| Crystal | Case | Method | Remark | Lower limit of log10 of the uptake rate on TiN(100) over that on Si3N4 (350 °C) | Upper limit of log10 of the uptake rate on TiN(100) over that on Si3N4 (350 °C) |
|---|---|---|---|---|---|
| bare TiN(100) substrate compared with an amorphous Si₃N₄ substrate exposing 4.3 NH₂ and 4.3 NH sites per nm² | initial uptake of trihydrido(trimethylamine)aluminium with no inhibitor, precursor partial pressure 10 Pa | transition-state theory on optB88-vdW//r2SCAN+rVV10 (no better than guessing on published processes) | r2SCAN+rVV10 missed its lab check on sticking probabilities; first steps on ideal surfaces, not a film's selectivity; one patch of a glass that a learned potential made; the limits are for a further step that takes 1 s or no time; the slab has a lower form; this approach missed its lab check on selectivity; uptake on TiN(100) may be too high | -1.3 | 0.0 |